Calculations on CuSeO₄ in P4/n with DFT (r2SCAN) yield a magnetic moment per atom of 0.00 μB per atom. With hybrid DFT (HSE06), we obtain for Cu₂AlBS₄ in I-42m a theoretical smallest direct band-gap energy E_g,dir of 2.57 eV. With HSE06+D3, we obtain for NaPd₂O₃ in R-3m a theoretical bandgap energy of 1.75 eV. Calculations on Rb₂Au₃As₂ in P-3m1 with r2SCAN+rVV10 yield a theoretical bandgap energy of 0.79 eV.